TaAs$_2$ in C2/m, negative charge carriers (e⁻)
functional: r2SCAN with spin–orbit coupling
remark: The undoped crystal's own electrons and holes change the coefficient by 10 μV/K or more up to 10²⁰ per cm³ at 300 K, up to 10²⁰ at 600 K and up to 10²⁰ at 900 K, and the second set's often at heavier doping and lower temperature too. Those values, of which some even have their sign reversed, hang on the overlap, and on giving electrons and holes the same relaxation time. r2SCAN can close a real gap. HSE06 gives these bands no gap
thermopower S with 1e+18 carriers/cm³ at 600 K: -15 uV/K
thermopower S with 1e+19 carriers/cm³ at 600 K: -17 uV/K
thermopower S with 1e+20 carriers/cm³ at 600 K: -37 uV/K
thermopower S with 1e+21 carriers/cm³ at 600 K: -52 uV/K

Sr$_2$Sb$_2$O$_2$Te$_3$ in C2/m, mobile holes (h⁺)
functional: HSE06 with spin–orbit coupling
thermopower S with 1e+18 carriers/cm³ at 600 K: 421 uV/K
thermopower S with 1e+19 carriers/cm³ at 600 K: 288 uV/K
thermopower S with 1e+20 carriers/cm³ at 600 K: 139 uV/K